At the harmonic transition-state theory on r2SCAN+rVV10//rev-vdW-DF2 level, the reaction CH3NH2(a) → CH3NH(a) + H(a) on RhSi(011) in the MnP structure with Si termination (axes b < a < c) (remark: the same calculation in rev-vdW-DF2 missed its lab check on barriers) shows a lg(k_fwd/s⁻¹) at 200 °C of 5.5, a lg(k_fwd/s⁻¹) at 300 °C of 6.8, a lg(k_fwd/s⁻¹) at 400 °C of 7.8, a log10 of the reverse rate constant in s⁻¹ at 300 °C, per site at unit coverages of 5.9 and a log10 γ at 300 °C, γ = reaction probability per gas-surface collision of 0.0.

According to r2SCAN+rVV10, the band of the bend of OH bonded to Si (mixed with the Si-O stretch of OH bonded to Si; motion of the slab's own bonds; the higher in wavenumber of 2 such; one mode per cell) on dehydrated a-SiO2 with 1.4 free OH groups per nm² and strained, exposed Si atoms (1.5 nm² surface cell) (remark: such values missed their lab check in r2SCAN+rVV10; one small patch, and a learned potential made the glass) has an ω_harm of 870 cm⁻¹.

According to PBE0-D3(BJ)//ωB97X-D3(BJ), the gas-phase reaction e + TiCl4(OH2) → TiCl3(OH2) + Cl⁺ + 2e (remark: not checked against measurements) has a thermochemical reaction threshold ΔE(0 K) of 16.18 eV.

According to harmonic transition-state theory on r2SCAN+rVV10//rev-vdW-DF2, H loss from CNH2* to give CNH* and H* on Si-terminated C49-TiSi2(021) (a axis shortest, b axis longest) (remark: the same calculation in rev-vdW-DF2 missed its lab check on barriers) has a lg(k_fwd/s⁻¹) at 200 °C of 2.8, a lg(k_fwd/s⁻¹) at 300 °C of 4.7, a lg(k_fwd/s⁻¹) at 400 °C of 6.0 and a log10 of the reverse rate constant in s⁻¹ at 300 °C, per site at unit coverages of 2.4.

At the HSE06 on r2SCAN geometries level, an O atom (bonded to 2 In and 1 Zn; 3.22 Å from the defect) at an O vacancy (charge +2; the missing O was bonded to 3 In and 1 Zn; nearest metals Zn at 1.9 Å, In at 2.1 Å, In at 2.4 Å, In at 2.9 Å and In at 3.3 Å) in non-crystalline In-Zn oxide of metal composition In:Zn = 2:1 (remark: such values missed their lab check; a learned potential made the glass; includes a lasting rearrangement of the glass) shows a ¹⁷O quadrupolar coupling constant C_Q of 1.95 MHz.

At the ωB97M-V//ωB97X-D3(BJ) level, the exchange reaction Rh(CH2CHCH2)3(g) + AlH(CH3)2(g) → RhH(CH2CHCH2)2(g) + Al(CH2CHCH2)(CH3)2(g) shows a κ_Eckart (highest TS, 100 °C) of 1.1, a κ_Eckart (highest TS, 200 °C) of 1, a κ_Eckart (highest TS, 300 °C) of 1 and a κ_Eckart (highest TS, 400 °C) of 1.

At the r2SCAN with HSE06 band edges level, an As interstitial defect in diamond-cubic germanium (remark: a lower state may be missing; this method missed its lab check) shows a maximum stable charge state of 1 e and a lower limit of the stable charge states of -1 e.

According to r2SCAN, interstitial H near SiO2 on Si-strained Si0.5Ge0.5(001) (0.4 Å into the amorphous SiO2 from interface 1, bonded to 1 Si at charge +1, bonded to 1 Si at charge -1, Fermi level at the VBM of Si0.5Ge0.5, against H2 molecules) (remark: one site in one model; not checked against measurements) has a ΔHf (q = +1) of 0.10 eV.

According to RPBE on rescaled rev-vdW-DF2 geometries, substitutional F at the Ru site 1.3 Å below the Al-terminated RuAl(100) surface (F moves off-site on relaxation) (remark: the same calculation in rev-vdW-DF2 missed its lab check on pure metals; metastable, as the impurity lies over 1 eV lower away from the site) has an energy to replace one ruthenium atom with fluorine, referred to gaseous HF less half a molecule of H2 and to solid ruthenium of 2.71 eV and an energy of segregation from the corresponding site 4.3 Å deep to this site (negative if favorable) of 0.20 eV.

At the PBEsol level, a P interstitial defect in wurtzite aluminium nitride (in the q = -1 charge state) shows a P self-force constant along the softest principal axis of 4.9 eV/Å², a middle eigenvalue of the on-site force-constant matrix of P of 27.4 eV/Å² and a maximum principal value of the onsite force-constant tensor Φii of the phosphorus atom of 35.1 eV/Å².

At the r2SCAN level, substitutional Sb on the Al site in alpha-aluminium trifluoride shows a closest antimony–fluorine distance, charge state +2 of 1.89 Å, a Sb dopant offset from the lattice site at q = +2 of 0.00 Å, a closest antimony–fluorine distance, charge state 0 of 2.11 Å, a Sb dopant offset from the lattice site at q = 0 of 0.14 Å, a closest antimony–fluorine distance, charge state -2 of 2.03 Å and a Sb dopant offset from the lattice site at q = -2 of 0.89 Å.

At the LAK + Landauer transport level, the junction with 4 atomic layers of NaCl-type TiN(001) sandwiched between bcc W(110) electrodes (bottom layer first, near-coincidence cell with 15, 12 and 15 surface unit cells, strain no more than 2.2%, twist angles between neighbouring crystals' close-packed directions θ1 = 8°, θ2 = 8°) (remark: the same calculation in r2SCAN missed its lab check on sharp joins of pure metals; an idealized interface) shows an area-specific resistance of 2.87 fΩ m², an average reflection probability R of 66.6 % and a Landauer conductance divided by cross-sectional area of 0.2319 ×10¹⁵ S/m².